Compound, Space group, Method, Calculated band gap [eV]
monoclinic In2Al2N3As, No. 8, PBEsol, 0.00